{"formula": "ReTiCa2O6", "sg": "#14", "xc": "r²SCAN", "ΔHf [eV/atom]": -2.9}
{"formula": "Li2ZnO2", "sg": "I4/mmm", "case": "no spin", "xc": "r²SCAN", "ΔHf [eV/atom]": -1.7}
{"formula": "SrRhPd4As3", "sg": "Cmcm", "xc": "r²SCAN", "ΔHf [eV/atom]": -0.6}
{"formula": "gadolinium oxide hydroxide (GdO(OH))", "sg": "#11", "xc": "PBE", "ΔHf [eV/atom]": -2.6}
{"formula": "paramontroseite VO2", "sg": "Pnma", "xc": "PBE", "ΔHf [eV/atom]": -2.3, "measured": "V2O4 (P21/c): formation enthalpy -344 kcal/mol (298 K)"}
{"formula": "MgRb2GeTe4", "sg": "#121", "xc": "r2SCAN+rVV10", "ΔHf [eV/atom]": -0.9}
{"formula": "PaNiP", "sg": "I41md", "xc": "r²SCAN", "ΔHf [eV/atom]": -1.2}
{"formula": "ErTi3Bi4", "sg": "Fmmm", "xc": "PBE", "ΔHf [eV/atom]": -0.4}
{"formula": "Bi2PbZnMg4", "sg": "#160", "xc": "r²SCAN", "ΔHf [eV/atom]": -0.2}
{"formula": "YSeS", "sg": "#14", "xc": "r²SCAN", "ΔHf [eV/atom]": -1.9}
{"formula": "Pd7Mg4As6", "sg": "#229", "xc": "r²SCAN", "ΔHf [eV/atom]": -0.5}
{"formula": "SnCo3Ti2", "sg": "#164", "xc": "r²SCAN", "ΔHf [eV/atom]": -0.4}